First-principles data

Gd3Co2Ge7 (space group Cmmm) by DFT (r2SCAN) -> shear modulus of elasticity 53 GPa, Young's modulus (Y) 136 GPa